r2SCAN predicts that Ni5Zn4Ga [P4/m] has an electronic density of states near the Fermi level (within about 0.2 eV) of 0.491 states/eV per atom.

WC gives LiNiAl2 [Fm-3m] an electronic density of states near the Fermi level (within about 0.2 eV) of 0.247 states/eV per atom and an average electron speed at the Fermi level of 9.325 10⁵ m/s.